Calculated properties

Task: estimate the HSEsol result for tetragonal UNa₂F₈ (space group I4/mmm).
Answer: calculated band gap 4.85 eV

Q: What does HSE06 give for cubic NpN₂ (space group Fm-3m)?
A: The calculated band gap is 0.00 eV.

Task: estimate the r2SCAN result for cubic CoSi (space group P2₁3) (in the unit cell of VSi).
Answer: calculated band gap 0.00 eV

Task: estimate the HSE06 result for cubic IrV₂ (space group Fd-3m) (in the unit cell of Cr₂Ir).
Answer: calculated band gap 0.00 eV
As measured, unstrained IrV2 (phase not stated) has a band gap of 0 eV (a metal, no gap).